formula & symmetry & case & method & result \\
\hline
monoclinic Ti$_3$SiO$_8$ & C2/m & -0.8% biaxial strain in the (001) plane & DFT (PBE) & average electron effective mass 0.94 m_e \\
antiperovskite Cr3GaN & Pm-3m & -1.2% biaxial strain in the (001) plane & SevenNet-0 (machine-learned potential) & lowest zone-centre optic mode frequency (negative when imaginary) 51.96 1/cm \\